Calculated properties

r2SCAN+rVV10 predicts that tetrakis(tert-butoxo)hafnium adsorbed on Pt (111), bare (1.67 nm² periodic slab model) (remark: its electronic state is in doubt) has a shortest distance from the molecule's Hf to the surface's Pt of 2.85 Å, a shortest distance from the molecule's O to the surface's Pt of 2.13 Å, an elongation of the molecule's most stretched Hf-O bond on adsorption of 13 % and a net Bader charge of the adsorbed molecule of 0.34 e.